Calculated properties

With LC-ωPBE-D3(BJ)/SMD//B3LYP-D4, we obtain for Si–Si bond scission in SiF3-SiF3 (Si cluster model) by aqueous OH⁻ (explicit solvation by 3 further H2O, 1 mol dm⁻³ etchant, by an associative mechanism) (remark: this method missed its lab check) an activation free energy at 25 °C (largest rise from the reactants or any earlier minimum) of 58.6 kJ/mol and a log10 of the pseudo-first-order Eyring rate constant per bond in s⁻¹ at 25 °C and 1 mol/L etchant of 2.5. With r2SCAN with semicore states, we obtain for an In atom (bonded to 5 O at 2.07 to 2.30 Å) (the highest in coupling of 3 such) in amorphous In-Ga-Zn-O (In:Ga:Zn = 3:2:1) (sample 3, generated by quenching, no defect introduced) (remark: such values missed their lab check, which had only other elements; a learned potential made the glass) a C_Q (e²qQ/h) of ¹¹⁵In of 275 MHz. With optB86b-vdW on r2SCAN geometries, we obtain for Be migration by the vacancy mechanism in TaC (space group Fm-3m) (on C's site, paired with a vacancy of C) (remark: the same calculation in r2SCAN missed its lab check) an activation energy for diffusion with a frozen-in vacancy concentration of 2.66 eV. With ωB97X-D3(BJ), we obtain for the reactant complex of the gas-phase ligand exchange MoCp2Cl2 + Al(CH3)3 → Mo(CH3)Cp2Cl + Al(CH3)2Cl (total electron spin 0) (remark: spin-contaminated) an Al-Cl bond distance (bond that forms during the reaction) of 2.39 Å and a Mayer bond index of the Al-Cl bond that the reaction creates of 0.50. Calculations on the band of the bend of OH bonded to Mo and Si (the lower in wavenumber of 2 such; one mode per cell) at the reacting site after the step O-H* + MoO2Cl2 → O-MoO2Cl* + HCl on 4H-SiC(0001) slab with one OH adsorbed on every first-layer Si atom (slab model with a cell area of 1.0 nm²) with rev-vdW-DF2 (remark: not checked against measurements; an idealized termination; the product may have lower forms) yield an infrared band strength per cell for out-of-plane polarisation of 19 km/mol. With rev-vdW-DF2, we obtain for O2 adsorbed on Al-terminated Ni2Al3(10-11) (remark: this method missed its lab check on binding energies; some starts fell apart, so it may be short-lived) an adsorption Gibbs free energy ΔG_ads(T, p) at T = 200 °C and p = 10 Pa, harmonic approximation of -2.74 eV, an adsorption Gibbs free energy ΔG_ads(T, p) at T = 300 °C and p = 10 Pa, harmonic approximation of -2.50 eV and an adsorption Gibbs free energy ΔG_ads(T, p) at T = 400 °C and p = 10 Pa, harmonic approximation of -2.25 eV. With r2SCAN, we obtain for an O atom (bonded to 2 In and 1 Ga; 2.61 Å from the defect) at interstitial H (charge -1; as H on metal; nearest metals In at 1.8 Å, Zn at 2.2 Å, In at 2.8 Å, In at 3.2 Å and In at 3.2 Å) in amorphous In-Ga-Zn-O (In:Ga:Zn = 10:1:1) (remark: not checked against measurements; a learned potential made the glass; usually not the lowest form at this charge; includes a lasting rearrangement of the glass; without the cell's charged background, about 0.2 eV higher per unit of positive charge; with the core hole its sign may differ) a ΔE_B(O 1s, initial state) with respect to the pristine-film O average of -0.47 eV and an initial-state O 1s core-level binding energy shift relative to the same atom in the defect-free structure of -0.36 eV. With harmonic transition-state theory on r2SCAN+rVV10//rev-vdW-DF2, we obtain for the reaction Ru(CH3NC(CH3)NCH2)(Me-amd)(CO)2* → Ru(Me-amd)(CO)2* + CH3NC(CH3)NCH2* on Ru(0001) (Me-amd: N,N'-dimethylacetamidinate) (remark: the same calculation in rev-vdW-DF2 missed its lab check on barriers; a ligand is bound by another atom than usual; the barrier may be far too high, as the path may not begin at the reactant's lowest pose; no saddle, as the path falls straight to the products) a log₁₀(k_−1/s⁻¹), reverse step, per site with θ = 1 for each reacting adsorbate, T = 300 °C of 4.1. Calculations on the reaction O-H* + O-AlMe(OiPr)* → (O)2Al(OiPr)* + CH4 (later ligand exchange; following O-H* + AlMe2(OiPr) → O-AlMe(OiPr)* + CH4; the grafted Al is bonded to one O and one OH of the surface) on hydroxylated hexagonal La2O3(0001) (10.0 OH nm⁻²) (1.20 nm² simulation cell) with RPBE//r2SCAN+rVV10 (remark: not checked against measurements; may be largely strain) yield an E_rxn to fully separated products of -0.89 eV, an energy change of reaction up to the adsorbed products of -0.79 eV and a desorption energy of the gaseous product of -0.10 eV. Calculations on an ordered monolayer of the carboxylic acid C7H6O2 (R-COOH → RCOO* + ½ H2, R = phenyl) on bare ZrN(100) (3.18 molecules per nm², 1 per cell) with optB88-vdW on rev-vdW-DF2 geometries (remark: not checked against measurements; noisy by about 0.05 eV) yield a bare-substrate work function of 2.70 eV. With binary-encounter-Bethe (BEB) theory on G0W0 levels//ωB97X-D3(BJ), we obtain for gaseous Zr(OMe)4(PH3) (name: tetramethoxo(phosphine)zirconium) (remark: not checked against measurements) a total electron-impact ionization cross section at 10 eV of 0.130 Å², a total electron-impact ionization cross section at 12 eV of 1.53 Å², a total electron-impact ionization cross section at 15 eV of 4.25 Å², a total electron-impact ionization cross section at 20 eV of 10.9 Å², a total electron-impact ionization cross section at 30 eV of 20.2 Å² and a total electron-impact ionization cross section at 50 eV of 28.0 Å². Calculations on Zn on Al's site next to interstitial H in alpha-Al2O3 (space group R-3c) (charge -1, spin 1/2, about C3 symmetry, nucleus: Al with 6 O at 1.86 to 1.98 Å, 2.79 Å from the atom with the most spin, mean of 6 alike) with DD-PBE0 on HSE06 geometries (remark: this charge is never the stable one; the isotropic part lacks core polarization) yield a ²⁷Al Fermi contact coupling A_iso of -3.06 MHz and a ²⁷Al anisotropic hyperfine constant b (A∥ = a + 2b) of 0.65 MHz. With r2SCAN+rVV10, we obtain for the reaction O-Ge(OMe)3* + Te(SiMe3)2 → O-Ge(OMe)2(Te(SiMe3))* + SiMe3(OMe) (ligand swap with a co-reactant; following O-H* + Ge(OMe)4 → O-Ge(OMe)3* + MeOH; the grafted Ge is bonded to one O of the surface) on SiO2(101) (α-cristobalite, 4.9 single silanols/nm²) (computational cell spanning 1.63 nm^2) a ΔE_ZPE for the forward barrier from the adsorbed state of -0.01 eV, a ZPE contribution to the barrier height measured from the separated reactants of -0.01 eV, a zero-point vibrational energy (ZPVE) correction to the adsorption energy prior to reaction of 0.00 eV and a zero-point vibrational energy (ZPVE) correction to the energy of reaction, from separated reactants to separated products of 0.01 eV. Calculations on adsorbed N2H4 on the hydroxylated (001) surface of monoclinic HfO2, with 7.6 bridging OH groups per nm² (associative (non-dissociative) adsorption at 0.95 nm⁻²) with r2SCAN+rVV10 yield a net Bader charge of the adsorbate of 0.12 e and a vacuum level shift upon adsorption of -0.98 eV. Calculations on the band of the wag of NH2 bonded to Hf and Si (mixed with the twist of NH2 bonded to Hf and Si; the higher in wavenumber of 2 such; one mode per cell) at the reacting site before the step N-H* + N-Hf(NH2)3* → (N)2Hf(NH2)2* + NH3 (earlier: HfCl4 binds at N-H and loses Cl as HCl, then NH3 replaces the grafted group's Cl with NH2, releasing HCl (three times)) on β-Si3N4(0001) (NH2: 6.0 nm⁻², NH: 6.0 nm⁻²) (slab model with a cell area of 1.5 nm²) with PBEsol (remark: not checked against measurements) yield an infrared band strength per cell for out-of-plane polarisation of 23 km/mol. Calculations on the transition state for diffusion of F into the Al-terminated γ-TiAl(110) surface (indices of the four-atom cell, the most weakly bound atom of an adsorbed layer of 4.4 F atoms/nm² (3 per cell), with the others left on the surface, between its most stable site on the surface and that up to 2.15 Å deep) with rev-vdW-DF2 (remark: the saddle leads to a state with another adatom moved) yield a smaller of the two fluorine normal-mode frequencies transverse to the reaction path with the host immobilized of 236 1/cm and a F local vibrational mode (LVM) frequency, higher of two normal to the migration path, host frozen of 518 1/cm.